DFT results

## Mo3ReSe4Te4 (Pm)
r2SCAN+rVV10 results
calculated energy band gap: 0.00 eV